compound & space group & case & method & remark & result \\
\hline
Hf$_{2}$Se$_{6}$Ta & - & two-dimensional crystal & r2SCAN & - & N(E) within ~0.4 eV of E$_{F}$ 0.368 states/eV per atom \\
tetragonal Ir$_{4}$MnSi$_{3}$Y$_{2}$ & P$\bar{4}$m2 & Sc-on-Y substitution (ScY), 1 of 8 replaced & HSE06 & not the ground state; doubtful: the cells may differ in a second way, such as a distortion that only some of them made, so their differences needn't come from the stated change & N(E) within ~0.4 eV of E$_{F}$ 0.310 states/eV per atom; near-E$_{F}$ spin polarization 5.85 %; total magnetization of the cell 17.01 Bohr magnetons; largest single-site spin moment (m$_{max}$) 4.120 Bohr magnetons \\
TiCr2 & Fd-3m & Y substituting for Cr, 1 in 16 & BEEF-vdW & - & N(E) within ~0.4 eV of E$_{F}$ 0.892 states/eV per atom \\
monoclinic S$_{7}$SeTaW$_{3}$ & Pm & - & rVV10 & - & N(E) within ~0.4 eV of E$_{F}$ 0.287 states/eV per atom \\
CdSe & Fm-3m & Y substituting for Cd, 1 in 16 & LDA & - & N(E) within ~0.4 eV of E$_{F}$ 0.065 states/eV per atom \\
tetragonal AgGaSr$_{2}$ & P4/mmm & neutral antisite Ag on the Ga sublattice (AgGa), 32 atoms per supercell & HSE06 & - & N(E) within ~0.4 eV of E$_{F}$ 0.553 states/eV per atom \\
monoclinic NNi$_{3}$Pd & Cm & neutral Ni vacancy (VNi) (site 2 of 4), 30 atoms per supercell & optPBE-vdW & doubtful: the average over energy may be far from the value at the Fermi level itself, and can even change the other way & N(E) within ~0.4 eV of E$_{F}$ 1.046 states/eV per atom \\
monoclinic C$_{2}$OSZr$_{8}$ & C2/m & - & PBEsol & - & N(E) within ~0.4 eV of E$_{F}$ 0.768 states/eV per atom; maximum zone-centre vibrational frequency of the computational cell 555.9 cm^-1; enthalpy of mixing ΔH$_{mix}$ from the P2/m end members Zr$_{4}$CO and Zr$_{4}$CS 31.01 meV per atom \\
tetragonal GaIr$_{4}$MgZn$_{2}$ & P4/mmm & neutral Zn vacancy (VZn) (site 2 of 2), 32 atoms per supercell & PBEsol & - & N(E) within ~0.4 eV of E$_{F}$ 0.739 states/eV per atom \\
trigonal AuPdS$_{4}$V$_{2}$ & P$\bar{3}$m1 & Mn-on-vanadium substitution (Mn$_{V}$), 1 of 8 replaced & r2SCAN & - & N(E) within ~0.4 eV of E$_{F}$ 0.417 states/eV per atom \\
cubic Nb$_{3}$Ti & Fm$\bar{3}$m & - & v2-sregTM & - & N(E) within ~0.4 eV of E$_{F}$ 1.655 states/eV per atom \\
ZrTi6Ge4 & C2/m & - & LDA & - & N(E) within ~0.4 eV of E$_{F}$ 0.986 states/eV per atom \\
orthorhombic CuRu$_{4}$Ta$_{3}$ & Pmmm & neutral interstitial B (B$_{i}$), 32 atoms per supercell & HSE06 & - & N(E) within ~0.4 eV of E$_{F}$ 0.352 states/eV per atom \\
trigonal Ba$_{2}$InPt$_{4}$Sn & P$\bar{3}$m1 & - & PBEsol & - & N(E) within ~0.4 eV of E$_{F}$ 0.446 states/eV per atom \\
Ce4Pd8CuPtGa6 & I-42m & - & MS0 & doubtful: the cells may be in different spin or electronic states, so their differences needn't come from the stated change & N(E) within ~0.4 eV of E$_{F}$ 0.713 states/eV per atom; near-E$_{F}$ spin polarization 35.15 %; largest single-site spin moment (m$_{max}$) 0.838 Bohr magnetons \\
trigonal H$_{6}$K$_{2}$NiPd & P$\bar{3}$m1 & Al-on-Ni substitution (AlNi), 1 of 6 replaced & r2SCAN+rVV10 & - & N(E) within ~0.4 eV of E$_{F}$ 0.119 states/eV per atom; near-E$_{F}$ spin polarization -13.31 % \\